DFT results

PBE run on Al8NiTiPt2Co4 (Imm2, No. 44), under biaxial strain of +1% in the (001) plane finished: longest Ni bond length in the first coordination shell = 2.831 Å, relative change in the (001) interplanar spacing = -0.920 %
PBE run on In2Ni3Sb2 (Cm, No. 8), under biaxial strain of +1.5% in the (010) plane finished: longest Ni bond length in the first coordination shell = 3.030 Å, relative change in the (010) interplanar spacing = -1.502 %
PBE run on NiPdPtFe (Pmm2, No. 25), under biaxial strain of +2.4% in the (001) plane finished: longest Ni bond length in the first coordination shell = 2.740 Å, relative change in the (001) interplanar spacing = -2.914 %
LDA run on nickel chromate (Cmcm, No. 63), under biaxial strain of +0.8% in the (001) plane finished: longest Ni bond length in the first coordination shell = 1.970 Å, relative change in the (001) interplanar spacing = -0.712 %
PBE run on Al3Ni3Zr2Y (Imm2, No. 44), under biaxial strain of +2.4% in the (001) plane finished: longest Ni bond length in the first coordination shell = 2.836 Å, relative change in the (001) interplanar spacing = -2.133 %
PBEsol run on NiHfSi2 (Pmn21, No. 31), under biaxial strain of +0.75% in the (001) plane finished: longest Ni bond length in the first coordination shell = 2.573 Å, relative change in the (001) interplanar spacing = -0.590 %
PBE run on Ni7IrGe2Si6 (Pm, No. 6), under biaxial strain of +1% in the (001) plane finished: longest Ni bond length in the first coordination shell = 2.873 Å, relative change in the (001) interplanar spacing = -0.984 %
LDA run on NiPdGe2 (P21/m, No. 11), under biaxial strain of +3% in the (001) plane finished: longest Ni bond length in the first coordination shell = 2.940 Å, relative change in the (001) interplanar spacing = -3.604 %
PBE run on Ni3Pt4CoSi8 (Pm, No. 6), +0.8% uniaxial deformation along [001] (remark: doubtful: the result may have an error that comes from the set-up or the analysis) finished: longest Ni bond length in the first coordination shell = 2.783 Å
PBEsol run on MnFe2Ni9 (Cmmm), -0.5% biaxial strain in the (001) plane finished: longest Ni bond length in the first coordination shell = 2.491 Å, relative change in the (001) interplanar spacing = 0.579 %
PBEsol run on Ni5Co4Fe2Mn (Pmmm, No. 47) finished: longest Ni bond length in the first coordination shell = 2.471 Å
PBEsol run on Ni2Fe3 (C2/m, No. 12), under biaxial strain of -1.2% in the (100) plane finished: longest Ni bond length in the first coordination shell = 2.892 Å, relative change in the (100) interplanar spacing = 1.636 %
PBE run on Ni3Pt (P2/m, No. 10), at a pressure of 12 GPa finished: longest Ni bond length in the first coordination shell = 3.046 Å, volumetric strain = -5.242 %
PBE run on Al5Ni3CoRu (Amm2, No. 38), +1.5% uniaxial deformation along [010] finished: longest Ni bond length in the first coordination shell = 2.953 Å, average transverse strain = -0.369 %
PBE run on NiCoSi2 (P21, No. 4), +1% uniaxial deformation along [001] finished: longest Ni bond length in the first coordination shell = 2.785 Å, average transverse strain = -0.327 %
PBEsol run on NiPtGeSi (Pmn21, No. 31), under biaxial strain of +1.5% in the (100) plane finished: longest Ni bond length in the first coordination shell = 2.960 Å, relative change in the (100) interplanar spacing = -1.761 %
PBEsol run on NiPdPtCo (Pm, No. 6), under biaxial strain of +1% in the (001) plane finished: longest Ni bond length in the first coordination shell = 2.778 Å, relative change in the (001) interplanar spacing = -1.207 %
PBEsol run on NiPtFeMn (Pmmm, No. 47) finished: longest Ni bond length in the first coordination shell = 2.601 Å
LDA run on ordered NiGe0.5Si0.5 (Pmc21, No. 26), under biaxial strain of +1.5% in the (001) plane finished: longest Ni bond length in the first coordination shell = 2.767 Å, relative change in the (001) interplanar spacing = -1.285 %
PBEsol run on Ni2PAs (C2/m), +1.6% biaxial strain in the (100) plane finished: longest Ni bond length in the first coordination shell = 2.681 Å, relative change in the (100) interplanar spacing = -1.316 %
PBE run on Ni2CoRuSi8 (P2/m, No. 10), under biaxial strain of +1.2% in the (001) plane finished: longest Ni bond length in the first coordination shell = 2.411 Å, relative change in the (001) interplanar spacing = -0.996 %
r2SCAN run on MnP-type nickel monosilicide (Pnma, No. 62), under biaxial strain of -1% in the (001) plane finished: longest Ni bond length in the first coordination shell = 2.693 Å, relative change in the (001) interplanar spacing = 0.880 %
PBEsol run on Ni2PtFe2 (Cm, No. 8), under biaxial strain of +1.5% in the (001) plane finished: longest Ni bond length in the first coordination shell = 2.659 Å, relative change in the (001) interplanar spacing = -1.813 %
r2SCAN run on NiCoRu2Si8 (Cm, No. 8), -2% uniaxial deformation along [001] finished: longest Ni bond length in the first coordination shell = 2.386 Å, average transverse strain = 0.739 %
PBEsol run on TiNiGe (Pnma), at 3 GPa finished: longest Ni bond length in the first coordination shell = 2.938 Å, volumetric strain = -1.586 %
r2SCAN run on nickel monoaluminide (C2/m, No. 12), under biaxial strain of +2% in the (010) plane finished: longest Ni bond length in the first coordination shell = 2.784 Å, relative change in the (010) interplanar spacing = -1.567 %
PBE run on Sn2Cu3Ni3 (Pmm2, No. 25), +2.4% uniaxial deformation along [001] finished: longest Ni bond length in the first coordination shell = 2.900 Å, average transverse strain = -0.862 %
PBEsol run on Ni3CoSi8 (C2/m, No. 12), under biaxial strain of -2% in the (100) plane finished: longest Ni bond length in the first coordination shell = 2.351 Å, relative change in the (100) interplanar spacing = 1.346 %
PBE run on Ni2Mn2N (Cmmm, No. 65), at a pressure of 12 GPa finished: longest Ni bond length in the first coordination shell = 1.899 Å, volumetric strain = -5.640 %
PBE run on ordered NiGe0.25Si0.75 (Pm, No. 6), under biaxial strain of +3% in the (001) plane finished: longest Ni bond length in the first coordination shell = 2.911 Å, relative change in the (001) interplanar spacing = -2.943 %
r2SCAN run on Cu5Ni (C2/m, No. 12), under biaxial strain of +2% in the (001) plane finished: longest Ni bond length in the first coordination shell = 2.567 Å, relative change in the (001) interplanar spacing = -1.391 %
PBEsol run on NiCo2Si6 (Immm, No. 71) finished: longest Ni bond length in the first coordination shell = 2.330 Å